Calculated properties

formula & space group & system & functional & remark & formation energy from the elements [eV/atom] \\
\hline
Ta$_4$ReWMn$_2$ & #25 & - & TM & doubtful: it includes the strain energy of another functional's geometry & -0.24 \\
Zn2VSe4 & I-4 & - & AM05 & doubtful: it includes the strain energy of another functional's geometry & -0.47 \\
Nb$_2$Te$_2$S & #12 & - & GGA-PBEsol & - & -0.71 \\
BaZnO$_2$ & #166 & - & SevenNet-l3i5 (machine-learned potential) & - & -1.94 \\
Zr$_2$GaC & #160 & - & HSE & doubtful: it includes the strain energy of another functional's geometry & -0.85 \\
LaYScGaC & #25 & 2 + 2 superlattice & r²SCAN & - & -0.56 \\
BaAg$_2$Al & #63 & - & WC & doubtful: it includes the strain energy of another functional's geometry & -0.22 \\
TaZrInAl & #99 & - & rMS-RPBEl & doubtful: it includes the strain energy of another functional's geometry & -0.21 \\
ScCo$_2$AlGa & #67 & 2 + 2 superlattice & r²SCAN & - & -0.26 \\
TiSiO4 & I41md & - & LDA & doubtful: it includes the strain energy of another functional's geometry & -3.27 \\
Fe$_3$Pd$_4$Ni & #139 & - & GGA-PBEsol & - & -0.04 \\
Sr2AgMg & P21/m & - & AM05 & doubtful: it includes the strain energy of another functional's geometry & -0.11 \\
CuNiZn$_2$Ge & #10 & 1 + 1 superlattice & GGA-PBEsol & - & -0.15 \\
CoIr$_2$PdSi$_4$ & #6 & - & r²SCAN & - & -0.64 \\
TiAu$_2$ & #139 & - & optPBE-vdW & - & -0.45 \\
Y4AlGaSn4 & Pmmn & 2 + 2 superlattice & r²SCAN & - & -0.67 \\